DFT results

compound	space group	system	functional	remark	result
CuHfMgZn	#216	-	MACE-MPA-0 (machine-learned potential)	-	B_0 96 GPa
AlIn2Sc5 (100)	#139	6.7 Å thick	r2SCAN	-	WF 3.44 eV
Br4Cl2Rb2Tc (101)	#139	5.8 Å thick	r2SCAN	-	N(E) within ~0.2 eV of E_F 1.561 states/eV per atom
AuBaGe (11-20)	#187	8.9 Å thick	r2SCAN	-	average nearest-neighbor distance 2.811 Å; height difference between the highest and lowest nuclei in the film 6.914 Å; shortest nearest-neighbor distance 2.501 Å
Cu2MnTi6V6	#69	-	PET-OMat-S (machine-learned potential)	-	Hill shear modulus 32.00 GPa; E_Hill 89.09 GPa; Γ-point frequency of the computational cell's topmost phonon branch 257.3 1/cm; energy relative to the composition-weighted average of Ti2V2Mn and Ti2V2Cu in their I4/mmm forms 5.129 meV per atom; Poisson's ratio (Voigt–Reuss–Hill average) 0.392; longitudinal sound speed in the polycrystalline material 5.492 km/s
O4Sn2Ti	#135	-	SevenNet-0 (machine-learned potential)	-	formation energy per atom -2.09 eV per atom
Bi3Pd12Zr	#123	neutral Kr interstitial, supercell of 32 atoms	PBEsol	doubtful: the average over energy may be far from the value at the Fermi level itself, and can even change the other way	N(E) within ~0.4 eV of E_F 0.434 states/eV per atom
BiP4S4Sb3	#1	-	HSE06+D3	-	average nearest-neighbor distance around Bi (CN = 2) 2.625 Å